According to rev-vdW-DF2, the (N_S)_2 complex on adjacent sites across the thickness of a free-standing 2H-WS2 single layer (remark: not checked against measurements) has a formation energy when neutral (from N2 gas and α-S) of 3.35 eV.
According to harmonic transition-state theory on optB88-vdW//rev-vdW-DF2, dissociation of adsorbed CHOH into COH* and H* on Al-terminated θ-CuAl2(001) (remark: the same calculation in rev-vdW-DF2 missed its lab check on barriers) has a log10 of the forward rate constant in s⁻¹ (200 °C) of -3.4, a log10 of the forward rate constant in s⁻¹ (300 °C) of -0.4, a log10 of the forward rate constant in s⁻¹ (400 °C) of 1.8 and a log10 of the backward rate constant in s⁻¹ (300 °C, per site at unit coverages) of 6.0.